Computed values

## LaBi2Cu2O4Te2 (space group I4/mmm)
r²SCAN+rVV10 results
D(E_F): 0.18 per eV per atom

## Zr4TiRu5 (space group P4/mmm)
DFT (r2SCAN) results
D(E_F): 0.26 per eV per atom

## Ca2ZnAl7 (space group P-4m2)
DFT (r2SCAN) results
D(E_F): 0.22 per eV per atom

## Ba2Pd4Bi3Sb (space group P-4m2)
r²SCAN+rVV10 results
D(E_F): 0.50 per eV per atom